Calculated properties

At the DFT-r2SCAN level, CdInGaSe2Te2 (C2) shows a conduction-band effective mass of 0.15 m_e.
At the MS-PBEl level, an Ag-on-Bi substitution (Ag_Bi) in tetragonal BiCuAu5 (P4/mmm, No. 123) (1 out of 4) (remark: doubtful: it includes the strain energy of another functional's geometry) shows a substitution energy of 0.23 eV.
According to PET-OMat-S (machine-learned potential), a neutral Ga vacancy in ScInGa2N4 (C2/m) (32-atom cell, from the pure elements) has a ΔEf of 4.43 eV.
According to DFT-PBEsol, a neutral Zn vacancy in Ca3Ag2Zn2P4 (P-3m1) (33-atom cell) has an average DOS within approximately ±0.4 eV of the Fermi level of 0.244 states/eV per atom.
According to PET-OMat-S (machine-learned potential), a neutral Ga antisite on the Al site (Ga_Al) in orthorhombic Al2GaRu3 (Cmmm, No. 65) (24-atom cell, chemical potentials of the pure elements) has a ΔEf of 0.73 eV.
According to DFT-HSE06, a neutral vacancy on the Ge sublattice (V_Ge) (4-fold site) in tetragonal Zn4AgCa2Ge3 (P-4m2, No. 115) (30-atom host supercell) (remark: doubtful: the cell's symmetry or starting geometry may have kept it from a lower structure) has an average DOS within approximately ±0.4 eV of the Fermi level of 0.295 states/eV per atom.
At the PET-OMat-S (machine-learned potential) level, monoclinic Bi3Fe2SbF16 (Cm, No. 8) shows an incompressibility of 44 GPa.
At the r2SCAN+rVV10 level, a Ni-on-Zn substitution (Ni_Zn) in tetragonal ZnAu2Pt (P4mm, No. 99) (1 out of 8) shows an average DOS within approximately ±0.4 eV of the Fermi level of 0.334 states/eV per atom.